WC run on cubic HfMnRhNi [No. 216] finished: average DOS within approximately ±0.2 eV of the Fermi level = 0.828 states/eV per atom, avg. Fermi velocity vF = 3.638 10⁵ m/s, spin polarization near EF = -13.45 %, largest single-site spin moment (m_max) = 3.638 Bohr magnetons
DFT (r2SCAN) run on TiPSe [Immm] finished: average DOS within approximately ±0.2 eV of the Fermi level = 0.144 states/eV per atom
DFT (r2SCAN) run on ε-Au3In, biaxially strained by +1.5% in the (001) plane finished: average DOS within approximately ±0.2 eV of the Fermi level = 0.310 states/eV per atom, average in-plane stress (tensile positive) = 1.404 GPa
DFT (r2SCAN) run on orthorhombic Ni5Sn [No. 65] finished: average DOS within approximately ±0.2 eV of the Fermi level = 1.349 states/eV per atom
PBEsol+SOC run on cubic Mo2CrMn [No. 225] finished: average DOS within approximately ±0.2 eV of the Fermi level = 1.038 states/eV per atom
hybrid DFT (HSE06) run on monoclinic Mo4Ru5Ag [No. 12] finished: average DOS within approximately ±0.2 eV of the Fermi level = 0.479 states/eV per atom
PBEsol+SOC run on tetragonal Ti2CoPd [No. 123] finished: average DOS within approximately ±0.2 eV of the Fermi level = 1.231 states/eV per atom
DFT (LDA) run on orthorhombic Nb2Ru3IrCo2 [No. 25], under 10 GPa pressure finished: average DOS within approximately ±0.2 eV of the Fermi level = 0.960 states/eV per atom
DFT (r2SCAN) run on rhombohedral KTiTe2 [No. 160], constrained to the KZrTe2 lattice (remark: doubtful: the cells may be in different spin or electronic states, so their differences needn't come from the stated change) finished: average DOS within approximately ±0.2 eV of the Fermi level = 0.626 states/eV per atom, avg. Fermi velocity vF = 0.982 10⁵ m/s, single-crystal elastic constant C11 = 37.27 GPa, single-crystal elastic constant C12 = 27.77 GPa, single-crystal elastic constant C13 = 10.07 GPa, single-crystal elastic constant C33 = 54.55 GPa
WC run on B2 NiMn [No. 221], uniaxial strain ∥ [001]: +2% finished: average DOS within approximately ±0.2 eV of the Fermi level = 0.783 states/eV per atom, avg. Fermi velocity vF = 3.254 10⁵ m/s, spin polarization near EF = -61.17 %, largest single-site spin moment (m_max) = 3.329 Bohr magnetons
hybrid DFT (HSE06) run on cubic MoPt3 [No. 221] finished: average DOS within approximately ±0.2 eV of the Fermi level = 0.556 states/eV per atom, spin polarization near EF = 72.33 %, largest single-site spin moment (m_max) = 1.892 Bohr magnetons
DFT (r2SCAN) run on orthorhombic Ti2TaAl3 [No. 65], uniaxial strain ∥ [100]: -1.2% finished: average DOS within approximately ±0.2 eV of the Fermi level = 0.601 states/eV per atom, elastic strain energy = 0.981 meV per atom, applied uniaxial stress (σ > 0 for tension) = -1.470 GPa